Calculated properties

Rb₅Cd₂Tl₁₁ (#38), r2SCAN structure, axes a < c < b by HSE (remark: it may really have a gap in this method) → product ρλ of resistivity and mean free path (constant mean free path, along a) 23.1 ×10⁻¹⁶ Ω m², product ρλ of resistivity and mean free path (constant mean free path, along b) 262 ×10⁻¹⁶ Ω m², product ρλ of resistivity and mean free path (constant mean free path, along c) 525 ×10⁻¹⁶ Ω m², product ρλ of resistivity and mean free path (constant mean free path, from the conductivity's mean over directions) 61.2 ×10⁻¹⁶ Ω m²
Lu₈Te (#189), r2SCAN structure by GGA-PBEsol → product ρλ of resistivity and mean free path (constant mean free path, along a) 42.5 ×10⁻¹⁶ Ω m², product ρλ of resistivity and mean free path (constant mean free path, along c) 11.1 ×10⁻¹⁶ Ω m², product ρλ of resistivity and mean free path (constant mean free path, from the conductivity's mean over directions) 21.9 ×10⁻¹⁶ Ω m²
Ta2Be (I4/mcm), r2SCAN structure by r2SCAN+SOC → product ρλ of resistivity and mean free path (constant mean free path, along a) 14.2 ×10⁻¹⁶ Ω m², product ρλ of resistivity and mean free path (constant mean free path, along c) 9.56 ×10⁻¹⁶ Ω m², product ρλ of resistivity and mean free path (constant mean free path, from the conductivity's mean over directions) 12.2 ×10⁻¹⁶ Ω m²
Ba₂Mg₁₇ (#166), r2SCAN structure by HSE → product ρλ of resistivity and mean free path (constant mean free path, along a) 23.3 ×10⁻¹⁶ Ω m², product ρλ of resistivity and mean free path (constant mean free path, along c) 18.9 ×10⁻¹⁶ Ω m², product ρλ of resistivity and mean free path (constant mean free path, from the conductivity's mean over directions) 21.6 ×10⁻¹⁶ Ω m²
ThCr2Si2-type ScCo₂Si₂ by TASK (remark: not checked against measurements) → product ρλ of resistivity and mean free path (constant mean free path, along a) 17.7 ×10⁻¹⁶ Ω m², product ρλ of resistivity and mean free path (constant mean free path, along c) 10.6 ×10⁻¹⁶ Ω m², product ρλ of resistivity and mean free path (constant mean free path, averaged over directions) 14.4 ×10⁻¹⁶ Ω m²
Lu₂Ir₃Si₅ (#72), r2SCAN structure, axes c < a < b by r²SCAN → product ρλ of resistivity and mean free path (constant mean free path, along a) 34.8 ×10⁻¹⁶ Ω m², product ρλ of resistivity and mean free path (constant mean free path, along b) 30.8 ×10⁻¹⁶ Ω m², product ρλ of resistivity and mean free path (constant mean free path, along c) 23.7 ×10⁻¹⁶ Ω m², product ρλ of resistivity and mean free path (constant mean free path, from the conductivity's mean over directions) 29.0 ×10⁻¹⁶ Ω m²
MgNiGe (#62), r2SCAN structure, axes b < a < c by r2SCAN+SOC → product ρλ of resistivity and mean free path (constant mean free path, along a) 21.5 ×10⁻¹⁶ Ω m², product ρλ of resistivity and mean free path (constant mean free path, along b) 9.96 ×10⁻¹⁶ Ω m², product ρλ of resistivity and mean free path (constant mean free path, along c) 15.2 ×10⁻¹⁶ Ω m², product ρλ of resistivity and mean free path (constant mean free path, from the conductivity's mean over directions) 14.1 ×10⁻¹⁶ Ω m²
NaSn2As2 (R-3m), r2SCAN structure by r2SCAN+SOC (remark: without dispersion, so weakly bound layers or chains may lie too far apart) → product ρλ of resistivity and mean free path (constant mean free path, along a) 29.6 ×10⁻¹⁶ Ω m², product ρλ of resistivity and mean free path (constant mean free path, along c) 60.3 ×10⁻¹⁶ Ω m², product ρλ of resistivity and mean free path (constant mean free path, from the conductivity's mean over directions) 35.6 ×10⁻¹⁶ Ω m²
full-Heusler Ni₂HfSn (#225), r2SCAN structure by LAK → product ρλ of resistivity and mean free path (constant mean free path) 14.3 ×10⁻¹⁶ Ω m²
Lu4Rh7Ge6 (Im-3m), r2SCAN structure by r²SCAN → product ρλ of resistivity and mean free path (constant mean free path) 22.1 ×10⁻¹⁶ Ω m²
LiZnGe (#187), r2SCAN structure by HSE → product ρλ of resistivity and mean free path (constant mean free path, along a) 20.2 ×10⁻¹⁶ Ω m², product ρλ of resistivity and mean free path (constant mean free path, along c) 52.1 ×10⁻¹⁶ Ω m², product ρλ of resistivity and mean free path (constant mean free path, from the conductivity's mean over directions) 25.4 ×10⁻¹⁶ Ω m²
BaPt₂Cd₄ (#136), r2SCAN structure by r2SCAN+SOC → product ρλ of resistivity and mean free path (constant mean free path, along a) 23.9 ×10⁻¹⁶ Ω m², product ρλ of resistivity and mean free path (constant mean free path, along c) 13.4 ×10⁻¹⁶ Ω m², product ρλ of resistivity and mean free path (constant mean free path, from the conductivity's mean over directions) 18.9 ×10⁻¹⁶ Ω m²
YMgCu₄ (#216) by r2SCAN+SOC (remark: not checked against measurements) → product ρλ of resistivity and mean free path (constant mean free path) 13.2 ×10⁻¹⁶ Ω m²
NbNiAs (#62), r2SCAN structure, axes b < a < c by r²SCAN → product ρλ of resistivity and mean free path (constant mean free path, along a) 46.6 ×10⁻¹⁶ Ω m², product ρλ of resistivity and mean free path (constant mean free path, along b) 51.5 ×10⁻¹⁶ Ω m², product ρλ of resistivity and mean free path (constant mean free path, along c) 45.7 ×10⁻¹⁶ Ω m², product ρλ of resistivity and mean free path (constant mean free path, from the conductivity's mean over directions) 47.8 ×10⁻¹⁶ Ω m²
FeB-type YNi (Pnma), r2SCAN structure, axes b < c < a by LAK → product ρλ of resistivity and mean free path (constant mean free path, along a) 13.5 ×10⁻¹⁶ Ω m², product ρλ of resistivity and mean free path (constant mean free path, along b) 11.7 ×10⁻¹⁶ Ω m², product ρλ of resistivity and mean free path (constant mean free path, along c) 26.8 ×10⁻¹⁶ Ω m², product ρλ of resistivity and mean free path (constant mean free path, from the conductivity's mean over directions) 15.3 ×10⁻¹⁶ Ω m²
MgCu₄In (#216) by TASK (remark: not checked against measurements) → product ρλ of resistivity and mean free path (constant mean free path) 8.80 ×10⁻¹⁶ Ω m²
LaRh₃Si₂ (#74), r2SCAN structure, axes c < a < b by GGA-PBEsol → product ρλ of resistivity and mean free path (constant mean free path, along a) 26.8 ×10⁻¹⁶ Ω m², product ρλ of resistivity and mean free path (constant mean free path, along b) 44.1 ×10⁻¹⁶ Ω m², product ρλ of resistivity and mean free path (constant mean free path, along c) 58.7 ×10⁻¹⁶ Ω m², product ρλ of resistivity and mean free path (constant mean free path, from the conductivity's mean over directions) 39.0 ×10⁻¹⁶ Ω m²
YNi₃Ga₂ (#191), r2SCAN structure by LAK → product ρλ of resistivity and mean free path (constant mean free path, along a) 42.9 ×10⁻¹⁶ Ω m², product ρλ of resistivity and mean free path (constant mean free path, along c) 6.64 ×10⁻¹⁶ Ω m², product ρλ of resistivity and mean free path (constant mean free path, from the conductivity's mean over directions) 15.2 ×10⁻¹⁶ Ω m²
YNi₄Si (#65), with the a axis shorter than b by LAK (remark: not checked against measurements) → product ρλ of resistivity and mean free path (constant mean free path, along a) 15.2 ×10⁻¹⁶ Ω m², product ρλ of resistivity and mean free path (constant mean free path, along b) 9.52 ×10⁻¹⁶ Ω m², product ρλ of resistivity and mean free path (constant mean free path, along c) 10.6 ×10⁻¹⁶ Ω m², product ρλ of resistivity and mean free path (constant mean free path, averaged over directions) 11.3 ×10⁻¹⁶ Ω m²
LuRhGe (#62), r2SCAN structure, axes b < a < c by r2SCAN+SOC → product ρλ of resistivity and mean free path (constant mean free path, along a) 32.5 ×10⁻¹⁶ Ω m², product ρλ of resistivity and mean free path (constant mean free path, along b) 17.8 ×10⁻¹⁶ Ω m², product ρλ of resistivity and mean free path (constant mean free path, along c) 27.7 ×10⁻¹⁶ Ω m², product ρλ of resistivity and mean free path (constant mean free path, from the conductivity's mean over directions) 24.4 ×10⁻¹⁶ Ω m²
Nb₅Ge₃B (#193), r2SCAN structure by HSE → product ρλ of resistivity and mean free path (constant mean free path, along a) 18.4 ×10⁻¹⁶ Ω m², product ρλ of resistivity and mean free path (constant mean free path, along c) 13.7 ×10⁻¹⁶ Ω m², product ρλ of resistivity and mean free path (constant mean free path, from the conductivity's mean over directions) 16.5 ×10⁻¹⁶ Ω m²
MgAg2Cd (Fm-3m), r2SCAN structure by GGA-PBEsol → product ρλ of resistivity and mean free path (constant mean free path) 9.34 ×10⁻¹⁶ Ω m²
CaPdIn (#62), r2SCAN structure, axes b < a < c by r2SCAN+SOC → product ρλ of resistivity and mean free path (constant mean free path, along a) 19.7 ×10⁻¹⁶ Ω m², product ρλ of resistivity and mean free path (constant mean free path, along b) 11.5 ×10⁻¹⁶ Ω m², product ρλ of resistivity and mean free path (constant mean free path, along c) 25.0 ×10⁻¹⁶ Ω m², product ρλ of resistivity and mean free path (constant mean free path, from the conductivity's mean over directions) 16.9 ×10⁻¹⁶ Ω m²
La₄B₄Cl₅ (#12), r2SCAN structure, axes b < c < a by r²SCAN → product ρλ of resistivity and mean free path (constant mean free path, from the conductivity's mean over directions) 99.7 ×10⁻¹⁶ Ω m²